Q: What does r2SCAN shifted to the HSE06 gap give for orthorhombic Tl2Cu2SnS4 (Ibam)?
A: The computed onset above band gap is 0.64 eV, the onset of direct absorption at 10 per μm is 2.06 eV, the direct absorption at 589 nm is 12 per μm and the efficiency of an ideal solar cell 0.5 μm thick by direct absorption is 15.4 %.